DFT results

crystal  space group  system  functional  remark  formation energy E_f [eV]
CaSc2Zn9  #12  neutral Zn-on-Sc antisite, 36-atom cell, from the pure elements  vdW-DF2  doubtful: it includes the strain energy of another functional's geometry  0.64
MgAu4CuAl2  R-3m  neutral Mg vacancy, 32-atom cell, from the pure elements  PBEsol  -  1.09
In5AlP6  #5  neutral In vacancy defect (site 2 of 3), 36-atom cell, from the pure elements  PBEsol  doubtful: it relaxed to a cell whose proportions differ from the given one's by over 8%  4.34
InAl6P4As3  #160  neutral As-on-Al antisite (site 3 of 6), 42-atom cell, from the pure elements  PET-OMAD-S (machine-learned potential)  -  2.33
V6WSi  #200  neutral vanadium vacancy defect, 32-atom cell, from the pure elements  MACE-MPA-0 (machine-learned potential)  -  2.80
TiAgAl3  #160  neutral Al-on-Ti antisite, 35-atom cell, from the pure elements  PET-MAD-S 1.6 (machine-learned potential)  -  -0.40
Hf2CSb  #194  neutral C vacancy defect, 32-atom cell, from the pure elements  rev-vdW-DF2  doubtful: it includes the strain energy of another functional's geometry  3.18
HfNbTi2O8  #25  neutral O vacancy defect (site 6 of 8), 24-atom cell, from the pure elements  MACE-MPA-0 (machine-learned potential)  -  5.96
Ca5InGa2  Fmmm  neutral Ca vacancy (14-fold site), 32-atom cell, from the pure elements  HSE06  doubtful: it includes the strain energy of another functional's geometry  1.41
Cd4S3Se  #115  neutral S vacancy defect (site 2 of 2), 32-atom cell, from the pure elements  LDA  -  2.88
GaBP2  #115  neutral interstitial Kr, 32-atom cell, from the pure elements  r2SCAN  -  7.90
Nb4Sn3  #139  neutral Nb vacancy defect (10-fold site), 35-atom cell, Nb-rich  MACE-MPA-0 (machine-learned potential)  -  1.97